Simulation summary

At the LDA level, Cd substituting for Ga in GaBi in P4/nmm (25% Cd) shows a density of states within about 0.4 eV of the Fermi energy of 0.471 states/eV per atom.
At the RPBE level, a neutral Ti monovacancy (next to 10 Al and 2 Ti) in Ti4PtAl7 in Pmmm (24-atom simulation cell) shows a density of states within about 0.4 eV of the Fermi energy of 0.603 states/eV per atom.
At the GGA-PBE level, Ag on the Cu site in CuBi2 in I4/mcm (substituted fraction x = 1/8) shows a density of states within about 0.4 eV of the Fermi energy of 0.502 states/eV per atom.
At the GGA-PBE level, Ga substituting for Si in orthorhombic PtSi in Pnma (1 in 16) shows a density of states within about 0.4 eV of the Fermi energy of 0.241 states/eV per atom.
At the r²SCAN+D3(BJ)-ATM level, a neutral Ru monovacancy in ThRu3B2 in P6/mmm (36-atom simulation cell) shows a density of states within about 0.4 eV of the Fermi energy of 0.594 states/eV per atom.
At the WC level, Nb2W2Al11Zn in Cm (distant pair) shows a density of states within about 0.4 eV of the Fermi energy of 0.279 states/eV per atom.
At the GGA-PBEsol level, Al substituting for Si in CsCl-type RuSi in Pm-3m (1 in 16) shows a density of states within about 0.4 eV of the Fermi energy of 0.143 states/eV per atom.
At the GGA-PBE level, Ge substituting for Al in CoAgAl2 in P4/mmm (under -2.4% of biaxial strain in the (001) plane (on the ordered crystal's own axes), 25% Ge) shows a density of states within about 0.4 eV of the Fermi energy of 0.453 states/eV per atom, a DOS spin polarization near E_F of 0.81 %, a total magnetization of the cell of 1.122 Bohr magnetons and a largest single-site spin moment (m_max) of 0.546 Bohr magnetons.
At the SCAN level, WSiC2 in R3m shows a density of states within about 0.4 eV of the Fermi energy of 0.369 states/eV per atom.
At the AM05 level, a neutral Ge monovacancy (next to 3 Pt) in La2PtZnGe2 in P-6m2 (24-atom simulation cell) shows a density of states within about 0.4 eV of the Fermi energy of 0.666 states/eV per atom.
According to GGA-PBEsol, Ir substituting for Co in CoNi in P-6m2 (1 in 18) has a density of states within about 0.4 eV of the Fermi energy of 1.153 states/eV per atom, a DOS spin polarization near E_F of -65.02 %, a total magnetization of the cell of 41.06 Bohr magnetons and a largest single-site spin moment (m_max) of 1.695 Bohr magnetons.
According to PBE+D3, In2NAs in R3m (with -2% equibiaxial strain parallel to (0001) in the ordered crystal's frame) has a density of states within about 0.4 eV of the Fermi energy of 0.211 states/eV per atom.